Simulation summary

| crystal | symmetry | method | result |
|---|---|---|---|
| Ni3Pd3Rb4S8 | No. 5 | r²SCAN+rVV10 | cell volume per atom 23 A^3/atom |
| PtCo3Fe4 | No. 123 | PBEsol | average DOS within approximately ±0.2 eV of the Fermi level 0.951 states/eV per atom; spin polarization near the Fermi level -68.57 %; maximum site-projected spin moment 2.759 Bohr magnetons |